Computed values

- defect chalcopyrite In2CdTe4: MPB, on r²SCAN+rVV10 with the gap of HSE06 minimum wavelength for anomalous GVD in a waveguide 969 nm
- Bi2ZnO5 (Pbca): r2SCAN bulk modulus B 107 GPa
- SnIn4Se4 (No. 205): r²SCAN0 static dielectric constant 11.5
- Y3Te2S2 (No. 12): r²SCAN+rVV10 D_calc 5.04 g/cm³, energy relative to competing phases 32 meV/atom, cohesive energy per atom 5.48 eV per atom, Fermi-level density of states 0.26 per eV per atom
- In (I4/mmm): Meep, on r²SCAN wire grid polarizer contrast ratio at 365 nm 26.1 dB, 365 nm transmittance as a wire-grid polarizer 88 %
- GaInAg2O4 (No. 164): r2SCAN V/N 13.3 Å3/atom
- ZnHg4S5 (No. 160): r2SCAN V/N 24.7 Å3/atom
- Bi2FeO6 (P21/m): r2SCAN magnetization M 0.00 μ_B/atom
- CuAg2PO4 (No. 1): HSE06 calculated min. direct gap 2.24 eV, calculated fundamental gap including spin–orbit effects 1.71 eV, D_calc 5.78 g/cm³, energy relative to competing phases 91 meV/atom
- Y3Se4 (No. 65): r2SCAN shear modulus 38 GPa, Young's modulus E 94 GPa
- Ga3Se2S2 (No. 12): r2SCAN V/N 19.8 Å3/atom
- AlAgCl4 (No. 82), (100) slab: r²SCAN+rVV10 surface energy σ 0.18 J/m^2
- V7Ge (Im-3m): r²SCAN+rVV10 V/N 13.1 Å3/atom
- La2ZnFeO6 (R-3): r2SCAN V/N 11.7 Å3/atom
- Sn2Sc (No. 63): r2SCAN shear modulus 41 GPa, Young's modulus E 102 GPa
- YCa2Se3 (No. 164): r²SCAN+rVV10 optical transmission window width above the lowest-energy plasmon 1.58 eV, width of the photon-energy interval showing hyperbolic behaviour 0.55 eV, CIE 1976 a,b chroma 20, CIELAB lightness 31, a* 5, yellowness (b*) -20
- Rb2Te2 (No. 189): r²SCAN+rVV10 V/N 46.6 Å3/atom
- Ga2Fe5Si (No. 12): r2SCAN calculated E_gap 0.00 eV
- K2SO3 (P-3m1): strained cells' stresses (r²SCAN) longitudinal elastic stiffness given to AMSET 49 GPa
- FeCo4Ni7 (P-1): PBEsol average current spin polarisation with electron–phonon scattering alone 94 %, highest spin polarisation of the phonon-limited conductivity along any direction 96 %, abs(mean current spin polarization), e–ph scattering only 94 %, lowest principal resistivity ρ_min at 300 K (phonon scattering only) 2.10 uOhm cm
- La3SiSb (No. 62): r²SCAN+rVV10 V/N 32.4 Å3/atom
- In2AgAsTe2 (No. 119): PBE0 calculated min. direct gap 1.08 eV, D_calc 5.76 g/cm³, energy relative to competing phases 13 meV/atom
- Sc3Rh4Al (R-3m): r2SCAN shear modulus 74 GPa, Young's modulus E 193 GPa
- pyrite-type IrO2: r2SCAN heat of formation -0.87 eV per atom; vs expt.: IrO2 (P42/mnm): formation enthalpy -242 kJ/mol